Simulation summary

Crystal; Case; Theory; Mean distance from Li to 4 Ge neighbours (for the defect's Li, 64-site cell, one k-point) [Å]; Mean distance from Si to 4 Ge neighbours (for the defect's Si, 64-site cell, one k-point) [Å]
Ge; (Si_Ge + Li_i) complex, at the experimental lattice constants, +1 charge state, C_2v symmetry; GGA-PBEsol; 2.531; 2.426